Relaxed structures from a DFT study of S on N's site at the perfect basal screw dislocation in GaN (P63mc)

They can include metastable forms and reference structures, such as a clean host or a free molecule. Learned potentials proposed many of the starting structures, and made any amorphous part.

The defect in the dipole's cell (Ga288N287S), relaxed in r2SCAN:
576
Lattice="16.6421 -15.5336 1.5917 16.5744 15.5336 -1.592 0 0 12.7345" pbc="T T T"
N 23.268 7.447 -0.692
Ga 10.371 8.069 -0.628
N 12.211 7.447 -0.472
Ga 21.431 8.098 -0.521
N 21.436 10.048 -0.496
Ga 12.219 10.665 -0.482
N 21.418 4.901 -0.416
Ga 12.222 5.496 -0.416
N 17.74 7.461 -0.409
Ga 15.899 8.092 -0.398
N 15.903 10.042 -0.398
Ga 17.741 10.683 -0.395
Ga 21.362 2.97 -0.268
N 15.905 4.865 -0.315
Ga 17.739 5.513 -0.328
N 17.738 12.632 -0.319
Ga 15.902 13.266 -0.291
N 12.204 2.263 -0.185
N 17.724 2.276 -0.142
Ga 15.889 2.916 -0.149
N 15.924 -0.318 0.134
N 21.377 -0.327 0.15
Ga 17.748 0.329 0.109
Ga 12.237 0.318 0.179
N 3.862 2.275 0.21
Ga 29.753 2.92 0.194
N 17.766 -2.903 0.323
Ga 15.925 -2.268 0.297
N 25.994 2.25 0.348
N 12.245 -2.916 0.387
Ga 21.449 -2.286 0.407
N 10.429 -0.323 0.376
Ga 10.411 -2.266 0.531
Ga 23.289 -4.904 0.631
N 23.28 -2.948 0.607
Ga 7.61 2.901 0.561
N 7.613 4.853 0.613
Ga 26.047 5.502 0.62
N 10.403 -5.495 0.651
N 27.022 -5.511 0.94
Ga 6.701 -4.843 0.935
Ga 24.201 8.094 0.878
N 6.691 -2.891 0.963
Ga 24.21 2.898 1.017
N 24.216 4.848 0.971
Ga 9.444 5.485 0.968
N 9.433 7.443 0.955
Ga 27.034 -2.265 1.085
N 20.5 7.471 1.088
Ga 13.138 8.083 1.128
N 13.141 10.033 1.116
Ga 20.506 10.683 1.113
N 28.861 -2.918 1.215
Ga 4.856 -2.268 1.176
N 9.393 2.249 1.243
N 13.149 4.858 1.199
Ga 20.495 5.529 1.185
N 14.978 7.453 1.194
Ga 18.66 8.101 1.176
N 18.665 10.049 1.188
Ga 14.98 10.674 1.196
N 27.092 -0.31 1.256
Ga 6.646 0.351 1.317
N 18.664 4.874 1.27
Ga 14.982 5.503 1.264
N 14.98 12.624 1.286
Ga 18.662 13.269 1.281
N 4.84 -0.318 1.393
Ga 28.906 0.323 1.415
N 20.478 2.283 1.376
Ga 13.134 2.911 1.397
Ga 18.643 2.925 1.428
N 32.544 -0.318 1.465
Ga 1.157 0.329 1.486
N 14.968 2.271 1.458
N 15.008 -13.262 1.728
N 18.691 -0.312 1.725
Ga 14.994 0.323 1.708
Ga 20.514 0.349 1.739
Ga 18.682 -12.613 1.755
N 13.173 -0.322 1.785
N 28.823 2.268 1.78
Ga 4.796 2.924 1.842
N 18.696 -10.663 1.913
Ga 15.018 -10.028 1.921
N 15.006 -2.908 1.904
Ga 18.689 -2.264 1.905
S 24.302 -0.301 1.908
Ga 27.003 2.941 1.92
N 13.182 -10.67 1.985
Ga 20.533 -10.029 2
N 15.008 -8.079 1.992
Ga 18.691 -7.441 2.008
N 18.695 -5.489 1.998
Ga 15.006 -4.857 1.991
N 20.533 -2.899 2.01
Ga 13.167 -2.27 1.952
Ga 9.444 0.32 1.959
N 6.591 2.243 2.026
N 20.529 -8.081 2.096
Ga 13.168 -7.443 2.058
N 13.17 -5.496 2.072
Ga 20.533 -4.86 2.072
N 9.463 -8.084 2.23
N 9.463 -2.903 2.164
N 26.999 4.868 2.17
Ga 6.663 5.484 2.195
Ga 24.236 -7.46 2.303
N 24.242 -5.49 2.274
Ga 9.471 -4.852 2.255
Ga 24.245 -2.555 2.251
N 7.634 -5.489 2.505
Ga 26.111 -4.91 2.532
Ga 7.64 -2.253 2.545
N 23.27 7.448 2.491
N 26.101 -2.954 2.63
N 10.389 4.85 2.599
Ga 23.273 5.498 2.574
Ga 10.371 8.066 2.568
N 12.212 7.445 2.713
Ga 21.433 8.099 2.665
N 21.437 10.049 2.688
Ga 12.22 10.66 2.707
N 3.924 -2.9 2.767
Ga 29.788 -2.274 2.835
N 7.688 -0.311 2.757
N 23.2 2.26 2.781
Ga 10.377 2.905 2.833
N 21.43 4.887 2.771
Ga 12.222 5.495 2.768
N 17.739 7.46 2.774
Ga 15.899 8.091 2.786
N 15.902 10.041 2.786
Ga 17.741 10.682 2.789
Ga 26.303 0.418 2.934
Ga 21.398 2.943 2.935
N 15.905 4.865 2.868
Ga 17.739 5.511 2.856
N 17.738 12.632 2.865
Ga 15.902 13.265 2.894
N 29.801 -0.322 3.011
Ga 3.906 0.339 3.034
N 12.204 2.263 2.998
N 17.723 2.275 3.04
Ga 15.889 2.916 3.034
N 2.081 -0.315 3.053
Ga 31.628 0.324 3.077
N 17.76 -13.259 3.325
Ga 15.932 -12.616 3.334
N 15.925 -0.318 3.315
Ga 17.749 0.33 3.288
N 21.434 -0.316 3.405
Ga 12.237 0.318 3.362
N 3.862 2.275 3.394
Ga 29.755 2.919 3.384
N 15.938 -10.667 3.5
Ga 17.774 -10.026 3.511
N 17.766 -2.904 3.502
Ga 15.925 -2.268 3.479
N 26.052 2.283 3.543
N 21.463 -10.658 3.594
Ga 12.26 -10.023 3.6
N 17.769 -8.076 3.593
Ga 15.93 -7.441 3.584
N 15.931 -5.492 3.585
Ga 17.768 -4.855 3.58
N 12.244 -2.916 3.57
Ga 21.456 -2.273 3.607
N 10.428 -0.323 3.559
N 12.241 -8.077 3.658
Ga 21.457 -7.458 3.702
N 21.456 -5.505 3.681
Ga 12.243 -4.862 3.67
Ga 10.411 -2.266 3.714
Ga 23.178 0.442 3.689
Ga 7.61 2.901 3.745
Ga 10.4 -7.443 3.807
N 10.404 -5.494 3.833
N 23.28 -2.943 3.848
N 7.613 4.852 3.797
Ga 26.065 5.507 3.81
N 23.301 -8.091 3.874
Ga 23.293 -4.905 3.868
N 27.023 -5.516 4.144
Ga 6.701 -4.843 4.12
N 6.691 -2.891 4.147
N 9.433 7.434 4.143
Ga 24.204 8.092 4.062
Ga 24.248 2.942 4.207
N 24.234 4.874 4.158
Ga 9.444 5.481 4.153
Ga 27.034 -2.288 4.274
N 20.501 7.466 4.271
Ga 13.138 8.083 4.313
N 13.143 10.032 4.304
Ga 20.506 10.683 4.296
N 28.863 -2.924 4.4
Ga 4.856 -2.269 4.359
N 9.393 2.249 4.427
N 13.148 4.859 4.384
Ga 14.981 5.503 4.447
Ga 20.499 5.52 4.366
N 14.978 7.453 4.378
Ga 18.661 8.098 4.359
N 18.665 10.047 4.371
Ga 14.981 10.673 4.381
N 27.092 -0.339 4.49
Ga 6.646 0.351 4.501
N 18.664 4.875 4.453
N 14.981 12.622 4.471
Ga 18.662 13.268 4.465
N 4.839 -0.319 4.577
Ga 28.906 0.32 4.64
N 14.967 2.271 4.64
N 20.46 2.274 4.562
Ga 13.133 2.911 4.58
Ga 18.637 2.927 4.611
N 32.545 -0.318 4.652
Ga 1.157 0.329 4.671
N 15.009 -13.262 4.913
Ga 18.682 -12.613 4.939
N 18.664 -0.32 4.912
Ga 14.994 0.322 4.889
Ga 20.471 0.34 4.939
N 13.172 -0.322 4.968
N 28.834 2.264 4.973
Ga 4.796 2.923 5.026
N 18.696 -10.663 5.097
Ga 15.018 -10.028 5.106
N 15.006 -2.909 5.086
Ga 13.167 -2.271 5.135
Ga 18.682 -2.271 5.09
Ga 9.444 0.32 5.142
Ga 27.017 2.927 5.148
N 13.181 -10.67 5.17
Ga 20.533 -10.027 5.185
N 15.008 -8.079 5.176
Ga 13.169 -7.442 5.243
Ga 18.691 -7.442 5.192
N 18.692 -5.49 5.182
Ga 15.006 -4.857 5.175
N 20.523 -2.905 5.193
N 24.297 -0.32 5.23
N 6.591 2.242 5.21
N 20.53 -8.078 5.281
N 13.17 -5.495 5.256
Ga 20.529 -4.861 5.257
N 9.463 -2.904 5.347
N 9.469 -8.081 5.414
Ga 9.472 -4.852 5.439
Ga 24.25 -2.273 5.43
N 27.004 4.862 5.364
Ga 6.662 5.482 5.38
Ga 24.239 -7.467 5.493
N 24.247 -5.511 5.467
N 7.635 -5.489 5.689
Ga 26.083 -4.871 5.717
Ga 7.641 -2.253 5.728
N 23.269 7.451 5.675
Ga 10.368 8.077 5.748
N 26.07 -2.914 5.813
N 10.389 4.849 5.784
Ga 23.271 5.503 5.759
Ga 21.431 8.099 5.847
N 7.687 -0.311 5.941
N 23.195 2.223 5.908
N 12.208 7.449 5.897
N 21.437 10.048 5.871
Ga 12.213 10.664 5.889
N 3.924 -2.9 5.951
Ga 29.789 -2.279 6.023
Ga 10.376 2.905 6.017
N 21.432 4.877 5.952
Ga 12.22 5.497 5.952
Ga 17.737 5.512 6.039
N 17.739 7.46 5.958
Ga 15.899 8.092 5.97
N 15.903 10.041 5.971
Ga 17.742 10.681 5.973
N 17.739 12.631 6.049
Ga 26.064 0.328 6.058
Ga 21.399 2.928 6.109
N 15.904 4.866 6.052
Ga 15.902 13.265 6.079
N 2.082 -0.316 6.237
N 29.809 -0.33 6.209
Ga 3.906 0.339 6.218
N 12.203 2.262 6.182
N 17.717 2.275 6.223
Ga 15.885 2.917 6.217
Ga 31.63 0.323 6.267
N 17.761 -13.259 6.509
Ga 15.933 -12.617 6.52
N 15.915 -0.319 6.5
Ga 12.236 0.318 6.544
Ga 17.737 0.329 6.475
N 21.44 -0.324 6.564
N 3.862 2.274 6.578
Ga 29.76 2.917 6.575
N 15.938 -10.668 6.684
Ga 17.774 -10.026 6.695
N 17.761 -2.906 6.688
Ga 15.922 -2.269 6.664
N 10.427 -0.323 6.742
Ga 23.251 0.338 6.678
N 26.007 2.252 6.715
N 21.462 -10.659 6.778
Ga 12.263 -10.025 6.788
N 12.242 -8.078 6.843
N 17.769 -8.077 6.777
Ga 15.929 -7.442 6.768
N 15.929 -5.493 6.769
Ga 17.766 -4.857 6.765
N 12.244 -2.917 6.753
Ga 21.454 -2.279 6.786
Ga 21.463 -7.449 6.886
N 21.466 -5.494 6.863
Ga 12.243 -4.862 6.854
Ga 10.411 -2.266 6.897
Ga 7.611 2.9 6.929
Ga 10.402 -7.443 6.994
N 10.404 -5.494 7.018
Ga 23.304 -4.86 7.03
N 23.292 -2.902 7.001
N 7.614 4.851 6.98
Ga 26.054 5.5 6.994
N 23.299 -8.096 7.061
Ga 24.203 8.094 7.245
N 27.015 -5.502 7.319
Ga 6.701 -4.843 7.303
N 6.692 -2.891 7.331
N 24.221 4.854 7.334
Ga 9.444 5.486 7.335
N 9.431 7.441 7.325
Ga 24.218 2.909 7.368
Ga 4.857 -2.269 7.543
Ga 27.026 -2.272 7.451
Ga 20.498 5.517 7.544
N 20.501 7.463 7.452
Ga 13.136 8.085 7.496
Ga 18.662 8.098 7.542
N 13.14 10.034 7.485
Ga 20.506 10.684 7.479
N 28.856 -2.921 7.584
N 27.047 -0.327 7.623
N 9.393 2.247 7.611
N 13.146 4.86 7.567
N 18.662 4.874 7.635
Ga 14.98 5.504 7.63
N 14.976 7.454 7.561
N 18.666 10.047 7.555
Ga 14.978 10.674 7.564
Ga 18.663 13.269 7.648
Ga 6.647 0.351 7.684
N 20.46 2.274 7.738
N 14.977 12.624 7.653
N 4.841 -0.319 7.761
N 32.548 -0.32 7.839
Ga 28.861 0.319 7.803
N 14.963 2.271 7.823
Ga 13.13 2.913 7.764
Ga 18.636 2.926 7.791
Ga 1.158 0.329 7.856
N 15.013 -13.263 8.1
Ga 18.683 -12.613 8.123
N 18.67 -0.318 8.088
Ga 14.986 0.323 8.072
Ga 20.487 0.34 8.094
N 13.167 -0.323 8.152
N 28.816 2.264 8.151
Ga 4.796 2.924 8.209
N 18.697 -10.662 8.281
Ga 15.019 -10.029 8.291
N 15.003 -2.91 8.27
Ga 13.165 -2.271 8.319
Ga 18.682 -2.27 8.271
Ga 9.444 0.319 8.326
Ga 26.991 2.911 8.314
N 13.184 -10.672 8.357
Ga 20.534 -10.025 8.367
N 15.008 -8.08 8.36
Ga 13.168 -7.444 8.428
Ga 18.692 -7.442 8.375
N 13.169 -5.497 8.441
N 18.693 -5.492 8.364
Ga 15.005 -4.859 8.358
Ga 20.532 -4.861 8.437
N 20.521 -2.907 8.375
N 24.306 -0.325 8.354
N 6.591 2.242 8.394
N 20.531 -8.075 8.462
N 9.463 -2.903 8.531
N 26.996 4.853 8.544
N 9.465 -8.086 8.598
N 24.243 -5.498 8.639
Ga 9.472 -4.851 8.623
Ga 24.247 -2.27 8.601
Ga 6.663 5.482 8.56
Ga 24.236 -7.456 8.671
N 7.635 -5.488 8.872
Ga 26.081 -4.862 8.897
Ga 7.641 -2.254 8.912
Ga 23.268 5.501 8.935
N 23.268 7.45 8.856
Ga 10.367 8.081 8.929
N 26.069 -2.908 8.997
N 10.39 4.849 8.966
Ga 21.431 8.099 9.029
N 3.924 -2.9 9.134
N 7.688 -0.311 9.125
N 23.192 2.246 9.083
N 21.427 4.881 9.135
Ga 12.219 5.499 9.135
N 12.208 7.45 9.08
N 17.738 7.461 9.141
N 21.437 10.049 9.054
Ga 12.213 10.666 9.071
Ga 29.783 -2.274 9.202
Ga 26.057 0.318 9.217
Ga 10.377 2.905 9.2
N 15.902 4.867 9.234
Ga 17.736 5.513 9.22
Ga 15.899 8.092 9.152
N 15.903 10.042 9.153
Ga 17.742 10.682 9.155
N 17.738 12.631 9.232
Ga 21.392 2.935 9.285
Ga 15.902 13.265 9.259
N 2.085 -0.316 9.42
N 29.791 -0.324 9.375
Ga 3.908 0.34 9.401
Ga 31.617 0.322 9.444
N 12.204 2.263 9.366
N 17.714 2.275 9.403
Ga 15.883 2.918 9.399
Ga 17.729 0.329 9.646
N 17.762 -13.259 9.694
Ga 15.933 -12.617 9.706
N 15.91 -0.32 9.68
N 21.43 -0.32 9.733
Ga 12.237 0.318 9.73
Ga 23.234 0.356 9.743
Ga 15.92 -2.269 9.846
N 3.863 2.275 9.762
Ga 29.748 2.915 9.752
N 15.939 -10.669 9.869
Ga 17.775 -10.026 9.879
Ga 17.765 -4.858 9.945
N 12.244 -2.917 9.939
N 17.759 -2.908 9.868
N 10.428 -0.323 9.927
N 26 2.247 9.898
N 21.463 -10.659 9.96
Ga 12.255 -10.03 9.97
N 12.239 -8.082 10.026
N 17.769 -8.077 9.96
Ga 15.929 -7.443 9.951
N 15.928 -5.494 9.952
N 21.466 -5.495 10.045
Ga 12.242 -4.862 10.038
Ga 21.452 -2.277 9.963
Ga 21.463 -7.45 10.068
Ga 10.411 -2.266 10.082
Ga 7.61 2.901 10.112
N 23.3 -8.096 10.239
Ga 10.4 -7.444 10.176
N 10.403 -5.495 10.201
Ga 23.304 -4.858 10.204
N 23.29 -2.899 10.18
N 7.613 4.852 10.164
Ga 26.054 5.502 10.173
Ga 24.201 8.091 10.429
N 27.014 -5.498 10.502
Ga 6.701 -4.843 10.487
N 6.692 -2.891 10.515
Ga 24.221 2.929 10.53
N 24.22 4.866 10.514
Ga 9.445 5.482 10.517
N 9.433 7.436 10.505
Ga 27.024 -2.271 10.632
N 20.499 7.47 10.635
Ga 4.856 -2.269 10.727
N 13.148 4.859 10.749
Ga 20.493 5.527 10.724
N 14.978 7.454 10.744
Ga 13.138 8.085 10.678
Ga 18.66 8.1 10.726
N 13.143 10.035 10.666
N 18.665 10.048 10.738
Ga 14.981 10.674 10.746
Ga 20.506 10.683 10.663
N 28.854 -2.919 10.767
N 27.045 -0.325 10.8
N 9.393 2.249 10.795
N 18.659 4.877 10.818
Ga 14.981 5.503 10.814
N 14.98 12.624 10.836
Ga 18.662 13.269 10.832
N 4.841 -0.319 10.945
Ga 6.647 0.351 10.868
N 20.453 2.28 10.918
Ga 13.133 2.912 10.948
N 32.547 -0.319 11.013
Ga 1.158 0.329 11.035
Ga 28.861 0.319 10.978
N 14.968 2.271 11.009
Ga 18.627 2.93 10.971
Ga 20.442 0.343 11.245
N 15.005 -13.263 11.281
Ga 18.684 -12.613 11.307
N 13.172 -0.322 11.337
N 18.646 -0.323 11.261
Ga 14.993 0.323 11.259
N 28.812 2.264 11.334
Ga 4.797 2.924 11.393
N 13.18 -10.673 11.539
N 18.697 -10.663 11.464
Ga 15.016 -10.029 11.473
Ga 20.534 -10.027 11.549
N 15.007 -8.08 11.544
N 18.69 -5.492 11.547
Ga 15.006 -4.858 11.543
N 15.006 -2.909 11.456
Ga 13.167 -2.271 11.504
Ga 18.678 -2.273 11.451
N 24.3 -0.309 11.486
Ga 9.444 0.32 11.51
Ga 26.986 2.914 11.489
N 20.529 -8.078 11.643
Ga 13.167 -7.444 11.611
Ga 18.69 -7.443 11.558
N 13.169 -5.497 11.624
Ga 20.527 -4.864 11.616
N 20.519 -2.91 11.553
N 6.591 2.243 11.578
N 9.463 -2.904 11.715
N 26.993 4.854 11.726
Ga 6.663 5.484 11.745
N 9.465 -8.084 11.781
Ga 24.239 -7.465 11.848
N 24.248 -5.509 11.811
Ga 9.471 -4.852 11.806
Ga 24.242 -2.26 11.776
N 7.634 -5.49 12.056
Ga 26.08 -4.859 12.08
Ga 7.641 -2.253 12.096
Ga 23.269 5.496 12.123
N 26.065 -2.897 12.186
N 23.175 2.32 12.245
N 10.39 4.85 12.15
N 3.924 -2.9 12.318
N 7.688 -0.311 12.309
Ga 29.788 -2.275 12.382
Ga 26.068 0.335 12.387
Ga 10.377 2.905 12.384
N 29.807 -0.325 12.544
N 2.082 -0.315 12.603
Ga 3.906 0.34 12.585
Ga 31.629 0.324 12.62
Ga 23.077 0.456 12.672
N 17.761 -13.259 12.876
Ga 15.932 -12.616 12.885
N 15.939 -10.668 13.051
N 21.463 -10.658 13.144
Ga 17.774 -10.026 13.062
N 17.769 -8.076 13.144
Ga 15.93 -7.441 13.134
N 15.931 -5.492 13.136
Ga 17.768 -4.855 13.132
Ga 12.253 -10.029 13.152
N 12.239 -8.081 13.21
N 21.451 -5.507 13.228
Ga 12.242 -4.862 13.221
Ga 21.456 -7.46 13.251
N 23.3 -8.091 13.423
Ga 10.399 -7.443 13.359
